DFT results

crystal	space group	case	method	μ(Cu) [Bohr magnetons]
Co	Fm-3m	solute Cu on the (111) surface, unreconstructed, with the B step (close-packed, with a triangular microfacet), on the vicinal (332) surface with terraces 11.3 Å wide, one Cu per 7.3 Å of step, with Cu in place of a step-edge Co atom	GGA-PBEsol	0.1